PBE0-D3(BJ)//ωB97X-D3(BJ) gives the gas-phase ion-pair formation e⁻ + MoF5(SMe) → MoF4(SMe)⁺ + F⁻ + e⁻ (remark: not checked against measurements) a 0 K thermochemical limit for the reaction of 9.00 eV.
ωB97M-V//ωB97X-D3(BJ) gives the gas-phase dissociative electron attachment e⁻ + PCl2(NEt2) → PCl(NEt2) + Cl⁻ (remark: not checked against measurements) a 0 K thermochemical limit for the reaction of -0.01 eV.
B2GP-PLYP-D3(BJ)//ωB97X-D3(BJ) predicts that the gas-phase dissociative electron attachment e⁻ + TeOF → TeO⁻ + F (remark: not checked against measurements) has a 0 K thermochemical limit for the reaction of 2.04 eV.
r2SCAN-D4//ωB97X-D3(BJ) predicts that the Y(SH)2⁺ + SH⁻ channel in the electron-impact ion-pair dissociation of gas-phase Y(SH)3 (remark: not checked against measurements) has a 0 K thermochemical limit for the reaction of 7.97 eV.
CCSD(T)//ωB97X-D3(BJ) predicts that the gas-phase ion-pair formation e⁻ + V(O)Me2 → V(O)Me⁺ + CH3⁻ + e⁻ (remark: not checked against measurements; some of this molecule's thresholds have a large triples correction) has a 0 K thermochemical limit for the reaction of 10.26 eV.
PBE0-D3(BJ)//ωB97X-D3(BJ) gives Cl atom elimination from SnCl(NH2)2 upon gas-phase electron capture to leave the Sn(NH2)2⁻ anion (remark: not checked against measurements) a 0 K thermochemical limit for the reaction of 2.04 eV.
ωB97M-V//ωB97X-D3(BJ) predicts that the gas-phase DI channel e⁻ + CH2FCH2F → 2e⁻ + CH2FCHF⁺ + H (parent molecule: 1,2-difluoroethane) has a 0 K thermochemical limit for the reaction of 12.58 eV.
B2GP-PLYP-D3(BJ)//ωB97X-D3(BJ) predicts that the gas-phase dissociative ionization e⁻ + Sn(nBu)Cl2 → Sn(nBu)Cl⁺ + Cl + 2 e⁻ (remark: not checked against measurements) has a 0 K thermochemical limit for the reaction of 10.40 eV.
r2SCAN-D4//ωB97X-D3(BJ) gives the gas-phase dissociative ionization e⁻ + SnMe3(iPr) → SnMe2(iPr) + CH3⁺ + 2 e⁻ (remark: not checked against measurements) a 0 K thermochemical limit for the reaction of 12.82 eV.
B2GP-PLYP-D3(BJ)//ωB97X-D3(BJ) predicts that the gas-phase ion-pair formation e⁻ + Ni(OH)(acac) → Ni(OH)⁺ + acac⁻ + e⁻ (acac: acetylacetonato) (remark: not checked against measurements) has a 0 K thermochemical limit for the reaction of 9.95 eV.
B2GP-PLYP-D3(BJ)//ωB97X-D3(BJ) gives dissociative electron attachment to gas-phase ClCO yielding Cl⁻ and CO (remark: not checked against measurements) a 0 K thermochemical limit for the reaction of -3.20 eV.
ωB97M-V//ωB97X-D3(BJ) gives the gas-phase dissociative ionization e⁻ + GeF(NH2) → Ge(NH2)⁺ + F + 2 e⁻ (remark: not checked against measurements) a 0 K thermochemical limit for the reaction of 12.27 eV.